Calculated properties

With r2SCAN meta-GGA, we obtain for orthorhombic PtSn4 (space group Ccce, #68) a 1D u_rms(Pt) at 298 K of 0.086 Å and a 1D u_rms(Sn) at 298 K of 0.098 Å. With r2SCAN meta-GGA, we obtain for orthorhombic SrGe2O5 (space group Cmce, #64) a 1D u_rms(Sr) at 298 K of 0.091 Å, a 1D u_rms(Ge) at 298 K of 0.061 Å and a 1D u_rms(O) at 298 K of 0.082 Å. With r2SCAN+rVV10, we obtain for gamma-InSe (space group R3m, #160) a 1D u_rms(In) at 298 K of 0.134 Å and a 1D u_rms(Se) at 298 K of 0.130 Å. With r2SCAN+rVV10, we obtain for CaBi2S4 (space group Pnma) a 1D u_rms(Ca) at 298 K of 0.115 Å, a 1D u_rms(Bi) at 298 K of 0.113 Å and a 1D u_rms(S) at 298 K of 0.110 Å. With r2SCAN+rVV10, we obtain for monoclinic Na(H3PO4)(HSO4) (space group P21, #4) a 1D u_rms(Na) at 298 K of 0.148 Å, a 1D u_rms(H) at 298 K of 0.179 Å, a 1D u_rms(P) at 298 K of 0.117 Å, a 1D u_rms(S) at 298 K of 0.113 Å and a 1D u_rms(O) at 298 K of 0.147 Å. With r2SCAN meta-GGA, we obtain for Ruddlesden-Popper Ba2SnO4 (space group I4/mmm) a 1D u_rms(Ba) at 298 K of 0.081 Å, a 1D u_rms(Sn) at 298 K of 0.058 Å and a 1D u_rms(O) at 298 K of 0.095 Å. Calculations on tetragonal Sr2FeO3Br (space group P4/nmm, #129) with r2SCAN+U+rVV10 yield a 1D u_rms(Sr) at 298 K of 0.083 Å, a 1D u_rms(Fe) at 298 K of 0.070 Å, a 1D u_rms(O) at 298 K of 0.093 Å and a 1D u_rms(Br) at 298 K of 0.100 Å. Calculations on tetragonal Ag3CuI4 (space group I-42m, #121) with r2SCAN+rVV10 yield a 1D u_rms(Ag) at 298 K of 0.248 Å, a 1D u_rms(Cu) at 298 K of 0.207 Å and a 1D u_rms(I) at 298 K of 0.192 Å.